Calculated properties

CsTlTeS2 (Cc, no. 9)
functional: r2SCAN+rVV10
net magnetic moment μ: 0.0 Bohr magnetons per atom

Rb3Bi2Cl9 (P321, no. 150)
functional: r2SCAN
net magnetic moment μ: 0.0 Bohr magnetons per atom

CaThAu2Sb2 (P-6m2, no. 187)
functional: r2SCAN
net magnetic moment μ: 0.0 Bohr magnetons per atom

Rh2HgTe (P-6m2, no. 187)
functional: r2SCAN+rVV10
net magnetic moment μ: 0.0 Bohr magnetons per atom

Bi4AlB11S24 (P1, no. 1)
functional: r2SCAN+rVV10
net magnetic moment μ: 0.0 Bohr magnetons per atom

ZrSiTe (P4/nmm)
functional: rev-vdW-DF2
net magnetic moment μ: 0.0 Bohr magnetons per atom

Ga2Br3Cl (Cm, no. 8)
functional: r2SCAN+D4
net magnetic moment μ: 0.0 Bohr magnetons per atom

C2HN3 (Cmc21, no. 36)
functional: r2SCAN
net magnetic moment μ: 0.0 Bohr magnetons per atom

KCu3S2 (P-3m1)
functional: r2SCAN+rVV10
net magnetic moment μ: 0.0 Bohr magnetons per atom

CaPtO2 (P4/mmm, no. 123)
functional: r2SCAN
net magnetic moment μ: 0.0 Bohr magnetons per atom

Mg3Ga (Pm-3m)
functional: PBE
net magnetic moment μ: 0.0 Bohr magnetons per atom

Pb2ZrTiO6 (I4mm, no. 107)
functional: HSE06
net magnetic moment μ: 0.0 Bohr magnetons per atom

cubic perovskite CsPbF3
functional: r2SCAN+rVV10
net magnetic moment μ: 0.0 Bohr magnetons per atom

Ge3SiAs4Se4 (Pnn2, no. 34)
functional: r2SCAN+rVV10
net magnetic moment μ: 0.0 Bohr magnetons per atom

CsK2As (Fm-3m, no. 225)
functional: r2SCAN+rVV10
net magnetic moment μ: 0.0 Bohr magnetons per atom

Ca2Pd3Si (R-3m, no. 166)
functional: r2SCAN
net magnetic moment μ: 0.0 Bohr magnetons per atom

CoS2 (Pa-3)
functional: r2SCAN
net magnetic moment μ: 0.3 Bohr magnetons per atom
experiment: saturation moment per atom 0.28 μB (pyrite)

CuBe2BS4 (I-42m)
functional: r2SCAN
net magnetic moment μ: 0.0 Bohr magnetons per atom

Ta2NbGaB4 (P3m1)
functional: r2SCAN
net magnetic moment μ: 0.0 Bohr magnetons per atom

SiS2 (P21/c, no. 14)
functional: r2SCAN+rVV10
net magnetic moment μ: 0.0 Bohr magnetons per atom

KBaTeBr (R3m, no. 160)
functional: r2SCAN
net magnetic moment μ: 0.0 Bohr magnetons per atom

CsTlF3 (R-3, no. 148)
functional: r2SCAN
net magnetic moment μ: 0.0 Bohr magnetons per atom

LaHgI5 (Cm, no. 8)
functional: HSE06+D3
net magnetic moment μ: 0.0 Bohr magnetons per atom

PbSnW2O8 (P1, no. 1)
functional: r2SCAN+rVV10
net magnetic moment μ: 0.0 Bohr magnetons per atom